Compound & Symmetry & Theory & Formation energy [eV per atom] \\
\hline
Ge$_2$Pd & #12 & DFT-r2SCAN & -0.12 \\
La6Bi3PSe2 & C2/m & DFT-HSE06 & -1.68 \\
Hg8SeTe7 & R3m & MACE-MPA-0 (machine-learned potential) & -0.19 \\
MgB2Se4 & I4/m & DFT-HSE06 & -0.44 \\